First-principles data

[DFT-PBEsol] Bi diffusion along the coincidence interface of Rh(111) with O-terminated α-quartz SiO2(0001), matched at 13:4 surface cells, rotated by 13.9°, SiO2 strained by -1.5% and -1.5% (remark: the same calculation in r2SCAN missed its lab check; an idealized interface; metastable, as the host can rebuild around the defect; the defect probably lies lower away from the interface): energy of the Bi interstitial or interstitialcy above the most stable state of Bi there = 1.41 eV